Calculated properties

α-cristobalite SiO2(101) with 4.9 Q³ silanols/nm², C atom (in a molecule with no bond to the surface; bonded to 3 H and C; one of 3 alike) of intact adsorbed tBuNH2, coverage 0.61 per nm² by PBEsol ΔSCF on r2SCAN+rVV10 geometries (remark: not checked against measurements) -> core-level C 1s binding-energy shift (relative to C bonded to 3 H and C in gaseous tBuNH2) 0.03 eV
fluorinated monoclinic HfO2(001), with 7.6 bridging F per nm², O atom (bonded to H and O, and to Hf of the surface; donating an H bond to F, donating an H bond to O; one of 2 alike) of intact adsorbed H2O2, coverage 0.95 per nm² by HSE06 ΔSCF on r2SCAN+rVV10 geometries (remark: its lab check passed, but had no case like this; one of several forms of this termination; the surface is metastable, as it has a lower form; less sure, as electrons probably drifted into a level that the hole pulls down) -> O 1s BE (vs. E_vac of the adsorbate-free surface, one-point calibration to experiment) 540.48 eV, O 1s chemical shift referenced to the substrate's own O 1s line 4.00 eV
clean Mo(110), band of the symmetric Mo-O stretch of O bonded to C and two Mo (mixed with the skeletal bend at O bonded to C and two Mo; one mode per cell) at the reacting site after the step OMe* → H2C=O* + H* (earlier: OMe is adsorbed alone), 1.1 nm² cell by rev-vdW-DF2 (remark: the product may have lower forms) -> average length of the bonds undergoing the stretching vibration 2.103 Å
bixbyite diindium trioxide (Ia-3), manganese atom occupying an indium lattice site, on the In site with 6 O neighbours at a mean 2.18 Å, net spin 3 μB at charge +1 and 4 μB at charge 0, in a metastable form at charge 0 by DD-r2SCAN (remark: such values missed their lab check) -> energy released on relaxing charge state +1 from the equilibrium geometry of charge state 0 to its own 1.25 eV, S (q = +1, from the q = 0 geometry) 28, effective vibrational energy ħΩ of the charge +1 state along the +1/0 configuration coordinate 42 meV, energy released on relaxing charge state 0 from the equilibrium geometry of charge state +1 to its own 1.39 eV, S (q = 0, from the q = +1 geometry) 37, effective vibrational energy ħΩ of the charge 0 state along the +1/0 configuration coordinate 35 meV
the reaction MoO2Br2* + SiI3* → MoO2Br* + SiBrI3* on Si-terminated hexagonal MoSi2(10-11) by r2SCAN+rVV10//rev-vdW-DF2 (remark: this method puts whole depositions too far uphill; the surface itself rearranges; an adsorbate has partly split) -> surface reaction energy ΔE, each adsorbate in its own cell 1.18 eV
wurtzite AlN (P63mc), Be on Al's site next to Sc on Al's site, charge +1, spin 1, about C1 symmetry, nucleus: N with 3 Al at 1.89 Å, with the most spin by hybrid DFT (HSE06) -> ¹⁴N isotropic hyperfine coupling constant 10.7 MHz, axial part b of the ¹⁴N hyperfine interaction (A∥ = a_iso + 2b) 17.7 MHz, ¹⁴N NQCC 5.77 MHz, electric field gradient asymmetry parameter 0.01, N↑ − N↓ in the atom's Voronoi cell 0.766 electrons, local s-channel spin population (PAW-sphere projection) 0.017 electrons
cubic diamond (carbon), carbon self-interstitial paired with substitutional silicon, in its lowest form at each charge by DFT (r2SCAN) -> relaxation volume (charge state +1, electron reservoir at the VBM) 19.5 Å³, V_rel (q = +1, E_F = CBM) 20.3 Å³, minimum dE_f/dε over defect orientations for biaxial tensile strain in the (001) plane, q = +1, E_F at the VBM -1143 meV/%, (dE_f/dε_∥)_max over orientations, (001) biaxial strain, tension positive, q = +1, E_F = E_VBM -652 meV/%, dE_f/dε for uniaxial stress ∥ [110] (ε > 0 in tension, q = +1, E_F = E_VBM, min. over orientations) -598 meV/%, formation energy change per unit tensile strain under [110] uniaxial stress, highest value over orientations, q = +1, E_F at the valence band maximum -274 meV/%
bare ZnO(10-10) in the wurtzite structure, ordered monolayer of the carboxylic acid C19H38O2 (R-COOH → RCOO* + H*, R = octadecyl, H* on a surface anion), 2.98 molecules per nm², 1 per cell by r2SCAN+rVV10 on rev-vdW-DF2 geometries (remark: not checked against measurements) -> average reaction energy per adsorbate (uncoated surface and gas as reference, negative = favourable) -3.90 eV
monoclinic gallium sesquioxide, silver atom occupying a gallium lattice site, charge -1, spin 1/2, on the Ga site with 6 O at a mean 2.00 Å, about C1 symmetry, nucleus: O with 2 Ga at 1.81 to 1.90 Å and 1 Ag at 2.15 Å, 2.15 Å from the atom with the most spin by hybrid DFT (HSE06) -> ¹⁷O HFC principal value A_ii (lowest in magnitude) -25.5 MHz, intermediate-magnitude principal value of the ¹⁷O hyperfine tensor -25.6 MHz, ¹⁷O A-tensor eigenvalue of largest magnitude -88.0 MHz, core contribution to the ¹⁷O Fermi contact term 17.2 MHz
sapphire (aluminum(III) oxide), silicon atom occupying an aluminum lattice site paired with a germanium atom occupying an aluminum lattice site, charge +1, spin 1/2, about C1 symmetry, nucleus: O with 3 Al at 1.85 to 1.95 Å and 1 Ge at 2.14 Å, 2.14 Å from the atom with the most spin by r2SCAN on HSE06 geometries (remark: this charge is never the stable one; in a test radical the isotropic part was over 25% off the all-electron value) -> isotropic ¹⁷O hyperfine constant A_iso -66.9 MHz, axial component of the ¹⁷O hyperfine tensor, (A∥ − A_iso)/2 -11.8 MHz
w-Al0.86Sc0.14N(0001) capacitor (Ni(111) electrodes, shorted, V = 0), 8 cation planes thick, ordered alloy with zigzag chains of the rarer cation, fcc Ni strained to fit the film, abrupt single-domain model by r2SCAN+rVV10 (remark: not checked against measurements) -> minor principal strain imposed on the electrode to fit the film (positive in tension) -1.5 %, maximum in-plane principal strain applied to the electrode to match the film (positive for tension) -1.2 %
amorphous InGaZnO4 quenched at 3 K/ps, O atom (bonded to 2 Ga and 1 Zn at 1.86 to 1.96 Å), defect-free, quenched sample 6 by DFT (r2SCAN) (remark: such values missed their lab check; a learned potential made the glass) -> NQCC C_Q for ¹⁷O 5.76 MHz, quadrupolar asymmetry parameter η_Q 0.54